## AgZn₂GaS₄ in I4̄2m, tetragonal
mBJ results
hole mass (harmonic mean over directions): 1.512 m_e